We ran LAK on r2SCAN geometries on 4H-SiC (P63mc) with a substitutional Be concentration of 3.0×10²¹/cm³ (6.25% of C lattice sites) (neutral dopants periodically arranged on quasi-cubic sites (4 Si neighbors, symmetry 3m), undoped lattice constants from r2SCAN, SOC omitted) (remark: not checked against measurements; another form is close in energy, and other methods may prefer it) and found that its total moment μ<sub>tot</sub> per dopant is 0.27 μB, its atom-resolved magnetic moment M(Be) is 0.07 μB and its magnetic moment on the nearest neighbors of Be is 0.06 μB.

When the reaction O-H* + SiH3(NiPr2) → O-SiH3* + HNiPr2 (first ligand exchange) on GaAs (110) surface, OH:Ga = 1:1 and H:As = 1:1 in the top layer, OH on Ga and H on As (A = 1.35 nm² per surface cell) is calculated with transition-state theory on r2SCAN+rVV10 (remark: this method missed its lab check on barriers), the log k (base 10, s⁻¹) referenced to the adsorbed state, T = 100 °C is 4.1, the log k (base 10, s⁻¹) referenced to the adsorbed state, T = 200 °C is 5.9, the log k (base 10, s⁻¹) referenced to the adsorbed state, T = 300 °C is 7.1 and the log k (base 10, s⁻¹) referenced to the adsorbed state, T = 400 °C is 7.9.

When the aqueous cleavage of the Hf-N bond of Hf(NH2)3-NHHf(NH2)3 (a cluster model of a nitrogen-rich nitride of Hf) by OH⁻ (3 further explicit waters, etchant at 1 mol/L, hydrolysis) is calculated with ωB97M-V/C-PCM//B3LYP-D4 (remark: this method missed its lab check; the change with temperature is unreliable; the metal has fewer neighbors than in many solids, so may react far more easily than its film; the metal may hold too few waters; ωB97M-V's barriers on metals are below measured ones; forms with a further bridge, which can be much lower, were left out), the log10(k<sub>Eyring</sub>/s⁻¹) per bond at 80 °C with 1 mol/L etchant is -1.4.

When Hf(NH<sub>3</sub>)F<sub>4</sub>* dissociation to Hf(NH<sub>3</sub>)F<sub>3</sub>* + F* on the HfN(100) surface exposing both Hf and N is calculated with harmonic transition-state theory on r2SCAN+rVV10//rev-vdW-DF2 (remark: the same calculation in rev-vdW-DF2 missed its lab check on barriers), the 200 °C forward rate constant, log10(k/s⁻¹) is -1.6, the 300 °C forward rate constant, log10(k/s⁻¹) is 0.6, the 400 °C forward rate constant, log10(k/s⁻¹) is 2.2 and the log10 k<sub>b</sub> (s⁻¹ per site, unit coverages) at 300 °C is 5.6.

When silicon impurity atoms dissolved in Nb<sub>4</sub>N<sub>3</sub> (#139) (rich limits from the elemental reference phases or the onset of spontaneous vacancy formation, neglecting secondary compound phases) is calculated with optB86b-vdW on r2SCAN geometries (remark: not checked against measurements), the equilibrium interstitial diffusion activation energy Q in the Nb-rich limit, measured from its lowest-energy site is 3.68 eV and the equilibrium interstitial diffusion activation energy Q in the N-rich limit, measured from its lowest-energy site is 5.47 eV.

When the aqueous equilibrium [Au(SO4)(H2O)3]⁺ ⇌ [Au(SO4)(OH)(H2O)2] + H⁺ (ligand, in any protonation state: sulfate) is calculated with PBE0-D3(BJ)/SMD//B3LYP-D4 with 12 explicit outer waters (remark: the same calculation in ωB97M-V/SMD missed its lab check; the method's mean absolute error on like measurements is 2.2 log units), the pK_a at 25 °C is -1.6.

We ran r2SCAN+rVV10 on the band of the antisymmetric C-H stretch of CH3 bonded to N (the higher in wavenumber of 2 such; 9 modes per cell) at the reacting site after the step Zn-O-H* + Hf(NMe2)4 → Zn-O-Hf(NMe2)3* + HNMe2 (earlier: ZnMe2 binds at O-H and loses Me as CH4, then H2O replaces the grafted group's Me with OH, releasing CH4) on Q³ α-cristobalite SiO<sub>2</sub>(101) surface (4.9 SiOH nm⁻²) (in-plane cell area of 1.6 nm²) (remark: such values missed their lab check in r2SCAN+rVV10; the product may have lower forms) and found that its intensity-weighted band centre (harmonic) is 3029 cm^-1, its anharmonic wavenumber estimated from a Morse potential is 2898 cm^-1 and its vibrational wavenumber in the harmonic approximation with hydrogen exchanged for deuterium is 2243 cm^-1.

When the complex formed by B at the Ga position and a N self-interstitial (B<sub>Ga</sub>–N<sub>i</sub>) in hexagonal gallium mononitride (charge -1, Cs symmetry, local vibrational mode: the highest of 10, shared by the defect's N and B) is calculated with RPBE at r2SCAN's lattice, the ν<sub>harm</sub> is 1228 cm^-1.

We ran HSE06 on r2SCAN geometries on an In atom (bonded to 4 O at 2.01 to 2.07 Å) in amorphous In-Ga oxide (In:Ga = 1:5) (defect-free, quenched sample 7) (remark: such values missed their lab check, which had only other elements; a learned potential made the glass; the sign means little, as η is near 1) and found that its C_Q(¹¹⁵In) is -319 MHz.

We ran DD-r2SCAN on the complex formed by Sn at the Hf position and W at the Hf position (SnHf–WHf) in m-hafnium(IV) oxide (global-minimum configuration found for each charge state) (remark: the supercell may bias an open shell's anisotropy; not checked against measurements) and found that its biaxial strain coefficient of the formation energy ((001) plane, tensile strain positive) in charge state +1, Fermi energy at the valence-band maximum is 172 meV/% and its dE^f/dε under [100] uniaxial tension, charge state +1, E<sub>F</sub> = E<sub>V</sub> is 62 meV/%.

We ran DFT (PBEsol) on Co diffusion along the Σ7 (21-30)[0001] symmetric tilt grain boundary in hcp Ru (remark: the same calculation in r2SCAN missed its lab check; may depend on the cell's width) and found that its barrier to cobalt migration by an interstitial or interstitialcy mechanism along [0001] is 1.71 eV and its barrier to cobalt migration by an interstitial or interstitialcy mechanism along [4-510] is 3.83 eV.

We ran LAK ΔSCF on r2SCAN geometries on an O atom (neighbours Zn at 1.96 Å (which has 4 O), In at 2.11 Å (5 O), In at 2.15 Å (4 O), In at 2.40 Å (5 O); 2.64 Å from the defect) at an O vacancy holding two H (charge 0; as two H on metals; the missing O was bonded to 3 In and 1 Zn; nearest metals In at 2.2 Å, Zn at 2.2 Å, In at 2.3 Å, In at 2.5 Å and Ga at 3.2 Å) in amorphous In-Ga-Zn oxide (In:Ga:Zn = 4:1:1) (remark: not checked against measurements; a learned potential made the glass) and found that its O 1s chemical shift in binding energy, referenced to the average of all O sites in the defect-free film is 0.08 eV.